Calculated properties

| compound | space group | system | functional | result | measured |
|---|---|---|---|---|---|
| w-BN | P63mc | - | r²SCAN | bulk modulus B0 392 GPa | bulk modulus = 410 GPa (wurtzite) |
| CaAgAl | P-6m2, no. 187 | - | r²SCAN | formation enthalpy -0.29 eV per atom | - |
| Ti2SeS2 | Fddd | - | r2SCAN+rVV10 | volume 18.3 A^3/atom | - |
| Ca2La2O5 | C2/m, no. 12 | - | r²SCAN | formation enthalpy -3.41 eV per atom | - |
| ordered Sr0.5Ca3.5V3O7 | R-3, no. 148 | - | r2SCAN+U | net spin moment 0.00 Bohr magnetons per atom | - |
| YB3O6 | P-1, no. 2 | - | r2SCAN+rVV10 | D_calc 3.81 g/cm3; formation energy ΔEcp relative to the most competing phases 6 meV per atom; E_coh 7.05 eV per atom | - |
| CaMn2F6 | I4/mmm, no. 139 | - | r2SCAN+U | calculated bandgap 4.63 eV | - |
| CaTcSiO5 | C2/c, no. 15 | - | r²SCAN | bulk modulus B0 133 GPa | - |
| Pb2ReO4 | Pbam | - | r²SCAN | net spin moment 0.00 Bohr magnetons per atom | - |
| NiCoTe3 | P2/m, no. 10 | - | r2SCAN+rVV10 | D_calc 7.60 g/cm3; formation energy ΔEcp relative to the most competing phases 9 meV per atom; E_coh 3.69 eV per atom; D(EF) 0.42 per eV per atom | - |
| Cs2MnInF6 | P4_2/mmc, no. 131 | - | HSE | calculated bandgap 2.61 eV | - |
| AlHfF7 | P-1, no. 2 | - | r2SCAN+rVV10 | net spin moment 0.00 Bohr magnetons per atom | - |
| (121) γ-Ca2SiO4 surface | Pnma, no. 62 | - | r²SCAN | surface energy per unit area 1.19 J m⁻² | - |
| V3Fe8Ni12B6 | Fm-3m, no. 225 | - | r²SCAN | net spin moment 0.59 Bohr magnetons per atom | - |
| La4YTi4N10 | Cm, no. 8 | - | r²SCAN | D_calc 5.94 g/cm3; formation energy ΔEcp relative to the most competing phases 53 meV per atom; E_coh 6.24 eV per atom; D(EF) 0.17 per eV per atom | - |
| corundum-type In2O3 | R-3c | - | r²SCAN | formation enthalpy -1.83 eV per atom | formation enthalpy = -925.92 kJ/mol, or -1.9193 eV/atom (α, 298 K) |
| BaZrSe3 | Pnma, no. 62 | - | r²SCAN | D_calc 5.42 g/cm3; formation energy ΔEcp relative to the most competing phases 22 meV per atom; E_coh 4.99 eV per atom | - |
| Al2O3 | Pbcn | - | the RPA on formation and cohesion (on r2SCAN's orbitals) | atomisation energy per atom within the random phase approximation (RPA) 6.08 eV per atom; RPA energy of formation ΔEf -3.31 eV per atom | Al2O3 (phase not stated): cohesive energy = 6.386 eV per atom (heats of formation), formation enthalpy = -1676 kJ/mol (298.15 K) |
| Rb5ZnGeBr3 | Cmcm, no. 63 | - | r²SCAN | volume 40.0 A^3/atom | - |
| NiSb2 | Pa-3 | no spin | r2SCAN+rVV10 | calculated bandgap 0.00 eV | - |
| LuGa3O6 | Pna2_1, no. 33 | - | r²SCAN | D_calc 7.03 g/cm3; formation energy ΔEcp relative to the most competing phases 71 meV per atom; E_coh 5.47 eV per atom | - |
| FeInHf2O6 | P2_1/c, no. 14 | - | r2SCAN+U | volume 12.9 A^3/atom | - |
| SrCoMoN3 | P2_1/c, no. 14 | - | r2SCAN+rVV10 | maximum magnetic moment on an individual atom 1.98 μ_B; saturation magnetization 0.00 T; energy change from FM to the most stable non-FM ordering -164 meV per magnetic atom | - |
| Al4Ge3 | Amm2, no. 38 | - | r²SCAN | volume 19.0 A^3/atom | - |